Computed values

## hexagonal InMg₅ (P6̄2m, hexagonal), neutral Mg vacancy defect (next to 3 In and 9 Mg), simulation box of 36 atoms
r2SCAN meta-GGA results
density of states within about 0.4 eV of the Fermi level: 0.346 states/eV per atom

## BiSb, (112̄0)-cut slab, approximately 9 Å thick, with Sn on the outermost Sb sites
DFT (PBE) results
work function: 4.27 eV

## hexagonal Al₂Ni₂ZrHf (P6̄2m, hexagonal), neutral Zr vacancy defect, simulation box of 36 atoms
DFT (PBEsol) results
mean outward shift of the defect site's first shell of neighbours: -0.069 Å
largest shift of a host atom: 0.244 Å

## cubic Zn₄Li₄As₃P (P4̄3m, cubic)
r2SCAN meta-GGA results
mean electron effective mass: 0.29 m_e